DFT results

Calculations on a Ta atom (in C6H19N3OTa; bonded to O and 3 N, and to 2 O of the surface) of the adsorbed product of the step O-Ta(NMe2)4* + H2O → O-Ta(NMe2)3(OH)* + HNMe2 (earlier: Ta(NMe2)5 binds at O-H and loses NMe2 as HNMe2) on non-crystalline InGaZnO$_{4}$ carrying 6.9 OH per nm² of surface (surface concentration Γ = 0.86 nm⁻²) with r2SCAN+rVV10 (remark: one small patch, and a learned potential made the glass; the surface is metastable, as it has a lower form; the product may have lower forms) yield a Ta–O bond length of 1.95 Å, a shortest Ta–N bond length of 2.00 Å, a largest bonded Ta–N distance of 2.43 Å, a shortest Ta(adsorbate)–O(surface) bond length of 2.00 Å, a longest Ta–O(surf) bond length of 2.04 Å and a vertical offset Δz from the highest non-H atom of the pre-adsorption surface of 1.0 Å.